Calculated properties

- LiAlO2 in R3m: r2SCAN static dielectric constant 7.5